Calculated properties

HfSnO₄ (010) (space group No. 14), film thickness 9.6 Å by GGA-PBE → E_vac − E_VBM 7.8 eV
InGaAs2 (space group P3m1), (11-20) surface, 10.4 Å film by r2SCAN0 → E_vac − E_VBM 5.9 eV
SrCa4S5 (space group R-3m), (11-20) surface, 6.1 Å film by GGA-PBEsol → E_vac − E_VBM 4.0 eV
CuGaSSe (space group Cc), (010) surface, 3.8 Å film by GGA-PBEsol → E_vac − E_VBM 5.7 eV
GeTiO₃, antimony substituting for germanium (Sb_Ge) in a sheet, dopant: Sb, 25% by HSE (remark: doubtful) → E_vac − E_VBM 4.0 eV
InGaSeTe (space group No. 156), 2D slab, 1L by r²SCAN (remark: doubtful) → E_vac − E_VBM 5.7 eV
InS (space group No. 194), 2D slab, 3 layers thick by DFT-LDA → E_vac − E_VBM 6.1 eV
In2ICl, sheet by rSCAN → E_vac − E_VBM 5.1 eV